Computed values

compound  space group  system  method  remark  result
CuAl  C2/m  0.2 at.% excess Al, cell with β = 125°  RPBE + dilute-defect thermodynamics  the same calculation in r2SCAN missed its lab check on diffusion in compounds  sum of effective vacancy formation and migration energies for Al vacancy diffusion along b at 300 °C 1.71 eV; sum of effective vacancy formation and migration energies for Cu vacancy diffusion along b at 300 °C 1.23 eV; effective activation energy for diffusion via Al interstitials along the b axis at 300 °C (formation + migration) 1.29 eV; effective activation energy for diffusion via Cu interstitials along the b axis at 300 °C (formation + migration) 1.85 eV
Al₃Li  Pm-3m  off-stoichiometric, +0.2 at.% Li  r2SCAN + dilute-defect thermodynamics  this method missed its lab check on diffusion in compounds  apparent activation energy for diffusion by the Al vacancy mechanism at 300 °C, including vacancy formation and migration 1.63 eV; apparent diffusion activation energy at 300 °C, Al antisite–vacancy complex mechanism, formation plus migration 2.40 eV; apparent diffusion activation energy at 300 °C, Li antisite–vacancy complex mechanism, formation plus migration 1.75 eV; total effective activation energy for diffusion by vacancy pairs (divacancies) at 300 °C, formation plus migration 2.15 eV; apparent activation energy for interstitial-mediated diffusion at 300 °C, Al interstitial, formation plus migration 2.51 eV; apparent activation energy for interstitial-mediated diffusion at 300 °C, Li interstitial, formation plus migration 2.28 eV
vanadium trialuminide (Al₃V)  I4/mmm  D0_22 structure, 0.2 at.% excess V  PBEsol + dilute-defect thermodynamics  the same calculation in r2SCAN missed its lab check on diffusion in compounds  Q_eff for basal-plane diffusion via Al vacancies at 300 °C, E_f + Em 2.17 eV; Q_eff for basal-plane diffusion via V vacancies at 300 °C, E_f + Em 5.92 eV; apparent basal-plane diffusion activation energy at 300 °C, V antisite–vacancy complex mechanism, formation plus migration 2.30 eV; effective activation energy for Al interstitial-mediated diffusion in the basal plane at 300 °C (formation + migration) 6.08 eV
Al₅Mo  R-3c  off-stoichiometric, +0.2 at.% Mo  RPBE + dilute-defect thermodynamics  the same calculation in r2SCAN missed its lab check on diffusion in compounds  Q_eff for basal-plane diffusion via Al vacancies at 300 °C, E_f + Em 0.86 eV; apparent basal-plane diffusion activation energy at 300 °C, Al antisite–vacancy complex mechanism, formation plus migration 9.28 eV; apparent basal-plane diffusion activation energy at 300 °C, Mo antisite–vacancy complex mechanism, formation plus migration 1.92 eV; effective activation energy for Al interstitial-mediated diffusion in the basal plane at 300 °C (formation + migration) 4.90 eV
HfAl  Cmcm  off-stoichiometric, +0.2 at.% Al  r2SCAN + dilute-defect thermodynamics  this method missed its lab check on diffusion in compounds  effective activation energy for Al vacancy-mediated diffusion along the a axis at 300 °C (formation + migration) 4.73 eV; effective activation energy for Hf vacancy-mediated diffusion along the a axis at 300 °C (formation + migration) 4.17 eV; total effective activation energy Qa for diffusion parallel to the a axis by the Hf antisite/vacancy defect pair at 300 °C, sum of formation and migration terms 6.82 eV; total effective diffusion barrier (formation + migration) for Al_i along [100] at 300 °C 2.92 eV; total effective diffusion barrier (formation + migration) for Hf_i along [100] at 300 °C 6.39 eV
ScAl  Pm-3m  off-stoichiometric, +0.2 at.% Sc  RPBE + dilute-defect thermodynamics  the same calculation in r2SCAN missed its lab check on diffusion in compounds  apparent activation energy for diffusion by the Al vacancy mechanism at 300 °C, including vacancy formation and migration 2.20 eV; apparent activation energy for diffusion by the Sc vacancy mechanism at 300 °C, including vacancy formation and migration 2.30 eV; apparent diffusion activation energy at 300 °C, Al antisite–vacancy complex mechanism, formation plus migration 3.84 eV; apparent diffusion activation energy at 300 °C, Sc antisite–vacancy complex mechanism, formation plus migration 1.98 eV; total effective activation energy for diffusion by vacancy pairs (divacancies) at 300 °C, formation plus migration 2.55 eV; apparent activation energy for interstitial-mediated diffusion at 300 °C, Al interstitial, formation plus migration 4.19 eV
platinum dialuminide (PtAl₂)  Fm-3m  off-stoichiometric, +0.2 at.% Pt  PBEsol + dilute-defect thermodynamics  the same calculation in r2SCAN missed its lab check on diffusion in compounds  apparent activation energy for diffusion by the Al vacancy mechanism at 300 °C, including vacancy formation and migration 2.96 eV; total effective activation energy for diffusion by vacancy pairs (divacancies) at 300 °C, formation plus migration 4.56 eV; apparent activation energy for interstitial-mediated diffusion at 300 °C, Al interstitial, formation plus migration 1.82 eV; apparent activation energy for interstitial-mediated diffusion at 300 °C, Pt interstitial, formation plus migration 2.52 eV
NiAl  Pm-3m  0.2 at.% excess Ni  r2SCAN + dilute-defect thermodynamics  this method missed its lab check on diffusion in compounds  apparent activation energy for diffusion by the Al vacancy mechanism at 300 °C, including vacancy formation and migration 3.02 eV; apparent activation energy for diffusion by the Ni vacancy mechanism at 300 °C, including vacancy formation and migration 3.85 eV; apparent diffusion activation energy at 300 °C, Al antisite–vacancy complex mechanism, formation plus migration 6.24 eV; apparent diffusion activation energy at 300 °C, Ni antisite–vacancy complex mechanism, formation plus migration 2.98 eV; apparent activation energy for interstitial-mediated diffusion at 300 °C, Ni interstitial, formation plus migration 3.94 eV
Cu₂Al₃  P-3m1  off-stoichiometric, +0.2 at.% Cu  r2SCAN + dilute-defect thermodynamics  this method missed its lab check on diffusion in compounds  Q_eff (Al vacancy, ∥ c, 300 °C), formation plus migration 1.24 eV; effective diffusion activation energy, interstitial Al, c direction, 300 °C, including formation and migration contributions 2.24 eV
tantalum trialuminide (Al₃Ta)  I4/mmm  D0_22 structure, 0.2 at.% excess Ta  PBEsol + dilute-defect thermodynamics  the same calculation in r2SCAN missed its lab check on diffusion in compounds  Q_eff (Al vacancy, ∥ c, 300 °C), formation plus migration 2.53 eV; Q_eff ∥ c (300 °C, Al antisite-vacancy pair, formation + migration) 10.97 eV; Q_eff ∥ c (300 °C, Ta antisite-vacancy pair, formation + migration) 2.78 eV; effective diffusion activation energy, interstitial Al, c direction, 300 °C, including formation and migration contributions 6.09 eV; effective diffusion activation energy, interstitial Ta, c direction, 300 °C, including formation and migration contributions 6.56 eV
Al8Mo3  C2/m  0.2 at.% excess Al, cell with β = 101°  RPBE + dilute-defect thermodynamics  the same calculation in r2SCAN missed its lab check on diffusion in compounds  Q_eff (Al vacancy, ∥ c, 300 °C), formation plus migration 3.44 eV; effective diffusion activation energy, interstitial Al, c direction, 300 °C, including formation and migration contributions 4.35 eV
Zr3Al  Pm-3m  0.2 at.% excess Zr  RPBE + dilute-defect thermodynamics  the same calculation in r2SCAN missed its lab check on diffusion in compounds  apparent activation energy for diffusion by the Al vacancy mechanism at 300 °C, including vacancy formation and migration 3.60 eV; apparent activation energy for diffusion by the Zr vacancy mechanism at 300 °C, including vacancy formation and migration 3.16 eV; apparent diffusion activation energy at 300 °C, Al antisite–vacancy complex mechanism, formation plus migration 4.61 eV; apparent activation energy for interstitial-mediated diffusion at 300 °C, Al interstitial, formation plus migration 4.37 eV; apparent activation energy for interstitial-mediated diffusion at 300 °C, Zr interstitial, formation plus migration 4.56 eV
AuAl  P21/m  0.2 at.% excess Au, cell with β = 92°  PBEsol + dilute-defect thermodynamics  the same calculation in r2SCAN missed its lab check on diffusion in compounds  effective activation energy at 300 °C of diffusion by the Al vacancy, formation plus migration (across (001)) 1.38 eV; effective activation energy at 300 °C of diffusion by the Au interstitial, formation plus migration (across (001)) 2.19 eV
Zr4Al3  P6/mmm  0.2 at.% excess Zr  r2SCAN + dilute-defect thermodynamics  this method missed its lab check on diffusion in compounds; a lower path may exist  Q_eff (Al vacancy, ∥ c, 300 °C), formation plus migration 7.99 eV; effective diffusion activation energy, interstitial Al, c direction, 300 °C, including formation and migration contributions 6.34 eV; effective diffusion activation energy, interstitial Zr, c direction, 300 °C, including formation and migration contributions 5.13 eV
Ni₅Al₃  Cmmm  0.2 at.% Al excess, a < b  r2SCAN + dilute-defect thermodynamics  this method missed its lab check on diffusion in compounds; a lower path may exist  effective activation energy for Al vacancy-mediated diffusion along the a axis at 300 °C (formation + migration) 4.29 eV; total effective activation energy Qa for diffusion parallel to the a axis by the Al antisite/vacancy defect pair at 300 °C, sum of formation and migration terms 3.20 eV; effective diffusion activation energy parallel to a at 300 °C, divacancy mechanism, including formation and migration terms 4.18 eV; total effective diffusion barrier (formation + migration) for Al_i along [100] at 300 °C 4.88 eV
Al2Lu  Fd-3m  0.2 at.% excess Al  r2SCAN + dilute-defect thermodynamics  this method missed its lab check on diffusion in compounds  apparent activation energy for diffusion by the Al vacancy mechanism at 300 °C, including vacancy formation and migration 3.11 eV; apparent activation energy for diffusion by the Lu vacancy mechanism at 300 °C, including vacancy formation and migration 1.69 eV; apparent diffusion activation energy at 300 °C, Al antisite–vacancy complex mechanism, formation plus migration 2.28 eV; apparent diffusion activation energy at 300 °C, Lu antisite–vacancy complex mechanism, formation plus migration 6.59 eV; total effective activation energy for diffusion by vacancy pairs (divacancies) at 300 °C, formation plus migration 3.60 eV; apparent activation energy for interstitial-mediated diffusion at 300 °C, Al interstitial, formation plus migration 3.75 eV